First-principles data

1. tetragonal B₂MgS₄ (space group I4/m, tetragonal): PBEsol hole conductivity effective mass (directional harmonic mean) 0.624 m₀, VRH shear modulus G 26.71 GPa, VRH Young's modulus 65.64 GPa, elastic stiffness coefficient c11 67.40 GPa, elastic stiffness coefficient c12 20.13 GPa, elastic stiffness coefficient c13 8.81 GPa
2. tetragonal GeTeY (space group P4/nmm, tetragonal): PET-MAD-S 1.6 (machine-learned potential) volume per atom 25.6 Å3/atom
3. cubic NPdZn₃ (space group Pm3̄m, cubic): PBEsol computed band gap Eg 0.00 eV
4. trigonal O₂Sc₂Se (space group P3̄m1, trigonal), under uniaxial strain of -3% in the [0001] direction, other dimensions fixed: r²SCAN lowest optical phonon frequency at Γ (imaginary shown as negative) 168.9 cm^-1